Computed values

Calculations on the yttrium scandium indium nitride YScIn2N4 (P21/m) with SOGGA (remark: doubtful: it includes the strain energy of another functional's geometry) yield a formation enthalpy of -0.89 eV atom⁻¹.
Calculations on PtTaNbTe6 (Cm) with DFT (LDA) (remark: doubtful: it includes the strain energy of another functional's geometry) yield a formation enthalpy of -0.35 eV atom⁻¹.
Calculations on the potassium hafnium hydride K2HfH6 (P-62m) with PET-OMAD-S (machine-learned potential) yield a formation enthalpy of -0.38 eV atom⁻¹.
Calculations on Ga4PBiSb2 (P-42m) with DFT-PBEsol yield a formation enthalpy of -0.09 eV atom⁻¹.
With SevenNet-0 (machine-learned potential), we obtain for La3AlTl3Sn2 intermetallic (Cm) a formation enthalpy of -0.47 eV atom⁻¹.
Calculations on Ti5AlSn2 intermetallic (I4/mcm) with DFT-HSE06 (remark: doubtful: it includes the strain energy of another functional's geometry) yield a formation enthalpy of -0.40 eV atom⁻¹.
Calculations on BaSr2Ca4 intermetallic (P3m1) with DFT-r2SCAN yield a formation enthalpy of 0.04 eV atom⁻¹.
With DFT (LDA), we obtain for a free-standing 2D crystal of TlCrO2Cl2 (Pmm2) (1-layer-thick film) a formation enthalpy of -1.25 eV atom⁻¹.